Simulation summary

barium tantalum niobium oxide (Ba3TaNbO8) (#160)
functional: DFT (LDA)
remark: doubtful: it includes the strain energy of another functional's geometry
Ba3Nb2O8–Ba3Ta2O8 mixing energy (R-3m endmembers as reference): 0.027 meV/atom

indium nitride (InN) (#216), (110) facet, 10.6 Å film
functional: MS2
remark: doubtful: it includes the strain energy of another functional's geometry
surface energy σ: 1.46 J/m²

hafnium zirconium oxide (HfZrO4) (#119), (100) facet, 8.0 Å film
functional: DFT-PBE
IP: 6.72 eV

Pb5S4Se (C2/m), (100) surface, 18.5 Å film
functional: DFT-PBE
surface energy σ: 0.35 J/m²